SrSnN2O8 [C2/m, no. 12]; GGA-PBEsol; ΔEf: -0.94 eV/atom
Pb4Te2Br3Cl [Cm]; rSCAN (remark: doubtful: it includes the strain energy of another functional's geometry); ΔEf: -0.91 eV/atom
ordered AlP0.4As0.6 [I-4m2, no. 119]; GGA-PBEsol; ΔEf: -0.49 eV/atom
Y4AsP2Te [Cmmm, no. 65]; MS0; ΔEf: -1.67 eV/atom
AgCu [P4/nmm, no. 129]; GGA-PBEsol; ΔEf: 0.06 eV/atom
MgCu2SnSe4 [P-42m, no. 111]; GGA-PBEsol; ΔEf: -0.48 eV/atom
V3Mo2Rh [P4/mmm, no. 123]; GGA-PBEsol; ΔEf: -0.20 eV/atom
TiNiSi4 [P4/mmm, no. 123]; r²SCAN; ΔEf: -0.37 eV/atom
In4NAs3 [Cm, no. 8]; r²SCAN; ΔEf: -0.20 eV/atom
ZrNb2WP4 [Pmm2, no. 25]; r²SCAN+SOC; ΔEf: -0.97 eV/atom
Sc2InAlN4 [Cmmm]; RPA@r²SCAN; ΔEf: -1.27 eV/atom
B3AlP3As [Pmm2]; HSE06; ΔEf: -0.28 eV/atom